crystal  symmetry  case  theory  result
Na3As-type sodium antimonide  -  (10-10) slab, d_slab = 9.2 Å  DFT-PBEsol  average nearest-neighbor distance ⟨d_NN⟩ 2.957 Å; distance between the top and bottom atomic planes of the slab 7.548 Å; separation of the closest pair of atoms 2.862 Å
Fe3CoPdNi  Amm2  (010) slab, d_slab = 5.3 Å  DFT (LDA)  average nearest-neighbor distance ⟨d_NN⟩ 2.417 Å; distance between the top and bottom atomic planes of the slab 3.782 Å; separation of the closest pair of atoms 2.335 Å
InGaSeTe  R3m  nanosheet, 2 monolayers  PBE+D3(BJ)  average nearest-neighbor distance ⟨d_NN⟩ 2.638 Å; vertical distance between the top and bottom atoms 13.54 Å; mean layer spacing 8.306 Å
MgAg3  -  thin film exposing the (100) face, ca. 8 Å thick, outermost magnesium exchanged for cadmium  DFT-PBEsol  average nearest-neighbor distance ⟨d_NN⟩ 2.853 Å; vertical distance between the top and bottom atoms 6.248 Å; distance from a substituted site to the nearest host atom in the film 2.903 Å
Tl2VCS  P-6m2  (11-20) slab, d_slab = 5.1 Å  DFT (LDA)  average nearest-neighbor distance ⟨d_NN⟩ 2.309 Å; distance between the top and bottom atomic planes of the slab 4.183 Å; separation of the closest pair of atoms 1.786 Å
BaHfCCl  R3m  (11-20) surface, 5.4 Å film  DFT-PBE  average nearest-neighbor distance ⟨d_NN⟩ 2.355 Å; distance between the top and bottom atomic planes of the slab 5.970 Å; separation of the closest pair of atoms 2.061 Å
argutite (germanium dioxide)  -  (001) slab, d_slab = 7.2 Å  DFT-r2SCAN  average nearest-neighbor distance ⟨d_NN⟩ 1.825 Å; distance between the top and bottom atomic planes of the slab 6.060 Å; separation of the closest pair of atoms 1.784 Å
AgSbBr4  P2/m  sheet, 2 layers  PBE+D3(BJ)  average nearest-neighbor distance ⟨d_NN⟩ 2.808 Å; vertical distance between the top and bottom atoms 9.753 Å; mean layer spacing 6.257 Å
CrSeTe  P3m1  nanosheet, thickness 1 layer  rev-vdW-DF2  average nearest-neighbor distance ⟨d_NN⟩ 2.541 Å; vertical distance between the top and bottom atoms 3.165 Å; unit cell dimension a 3.537 Å
Sc4AlN5  I4/mmm  (110) slab, d_slab = 8.8 Å  DFT-PBEsol  average nearest-neighbor distance ⟨d_NN⟩ 2.108 Å; distance between the top and bottom atomic planes of the slab 6.631 Å; separation of the closest pair of atoms 1.985 Å
Mo3InSe3  P6_3/m  (0001) slab, d_slab = 8.9 Å  DFT (LDA)  average nearest-neighbor distance ⟨d_NN⟩ 2.597 Å; distance between the top and bottom atomic planes of the slab 6.907 Å; separation of the closest pair of atoms 2.504 Å
silver thiophosphate (Ag3PS4)  Pmn2_1  (100) slab, d_slab = 11.3 Å  DFT-PBEsol  average nearest-neighbor distance ⟨d_NN⟩ 2.204 Å; distance between the top and bottom atomic planes of the slab 11.03 Å; separation of the closest pair of atoms 2.023 Å
layered LiCoO2  R-3m  (11-20) surface, 8.5 Å film  DFT-PBE  average nearest-neighbor distance ⟨d_NN⟩ 1.913 Å; distance between the top and bottom atomic planes of the slab 6.975 Å; separation of the closest pair of atoms 1.869 Å
Fe3Ni2  Immm  (001) surface, 6.6 Å film  DFT-PBEsol  average nearest-neighbor distance ⟨d_NN⟩ 2.399 Å; distance between the top and bottom atomic planes of the slab 5.156 Å; separation of the closest pair of atoms 2.378 Å
HZO (HfZrO4)  Pc  (010) slab, d_slab = 5.0 Å  DFT-PBEsol  average nearest-neighbor distance ⟨d_NN⟩ 1.999 Å; distance between the top and bottom atomic planes of the slab 4.195 Å; separation of the closest pair of atoms 1.947 Å
RuCoGeSi  -  thin film exposing the (100) face, thickness ≈ 14 Å, indices referred to the ordered cell, Sn substituted for the outermost Ge  DFT-PBEsol  average nearest-neighbor distance ⟨d_NN⟩ 2.341 Å; vertical distance between the top and bottom atoms 13.55 Å; distance from a substituted site to the nearest host atom in the film 2.551 Å
Ge2CO2  I-4m2  nanosheet, 5 monolayers  r2SCAN+D3(BJ)  average nearest-neighbor distance ⟨d_NN⟩ 1.830 Å; vertical distance between the top and bottom atoms 28.38 Å; mean layer spacing 6.067 Å
lithium fluoride (LiF)  Fm-3m  (001) slab, d_slab = 10.0 Å  DFT-PBEsol  average nearest-neighbor distance ⟨d_NN⟩ 1.989 Å; distance between the top and bottom atomic planes of the slab 8.077 Å; separation of the closest pair of atoms 1.969 Å
LiNbO3-type zinc metastannate  R3c  (11-20) slab, d_slab = 8.0 Å  DFT-PBE  average nearest-neighbor distance ⟨d_NN⟩ 1.994 Å; distance between the top and bottom atomic planes of the slab 7.540 Å; separation of the closest pair of atoms 1.884 Å
PdNi5Al6  C2/m  (001) slab, d_slab = 6.1 Å  DFT-PBEsol  average nearest-neighbor distance ⟨d_NN⟩ 2.457 Å; distance between the top and bottom atomic planes of the slab 4.349 Å; separation of the closest pair of atoms 2.410 Å
PtAsF  P3m1  nanosheet, thickness 1 layer  rev-vdW-DF2  average nearest-neighbor distance ⟨d_NN⟩ 2.354 Å; vertical distance between the top and bottom atoms 2.577 Å; unit cell dimension a 3.438 Å
Ag2InSn  -  thin film exposing the (010) face, thickness ≈ 10 Å, indices referred to the ordered cell, Sb substituted for the outermost In  DFT-PBEsol  average nearest-neighbor distance ⟨d_NN⟩ 2.818 Å; vertical distance between the top and bottom atoms 7.665 Å; distance from a substituted site to the nearest host atom in the film 2.794 Å
PtCu4  Immm  (001) slab, d_slab = 19.5 Å  DFT-PBEsol  average nearest-neighbor distance ⟨d_NN⟩ 2.503 Å; distance between the top and bottom atomic planes of the slab 18.09 Å; separation of the closest pair of atoms 2.477 Å
GaAl3N4  R-3m  (11-20) slab, d_slab = 4.4 Å  DFT-PBE  average nearest-neighbor distance ⟨d_NN⟩ 2.002 Å; distance between the top and bottom atomic planes of the slab 3.031 Å; separation of the closest pair of atoms 1.967 Å